Simulation summary

hexagonal InNi2 by r2SCAN meta-GGA => heat of formation 0.00 eV per atom
La4Be2Al2O11 (space group C2) by r2SCAN meta-GGA => heat of formation -3.46 eV per atom
GaZnSbTe (space group Pmn21) by r2SCAN+rVV10 => heat of formation -0.35 eV per atom
In32Sb2Te15S31 (space group P1) by HSEsol => heat of formation -0.55 eV per atom
Cu15B16HSe31S (space group P1) by r2SCANh => heat of formation -0.23 eV per atom
Co16Si15As (space group P1) by r2SCAN meta-GGA => heat of formation -0.43 eV per atom
indium(II) selenide (space group P-3m1) by r2SCAN+rVV10 => heat of formation -0.65 eV per atom; vs experiment: InSe (phase not stated): formation enthalpy = -118 kJ/mol, or -0.6115 eV/atom (powder, 298.15 K, uncertainty 13 kJ/mol, auxiliary data not documented, oxygen combustion calorimetry)
SiTeS (space group P-1) by r2SCAN+D4 => heat of formation -0.40 eV per atom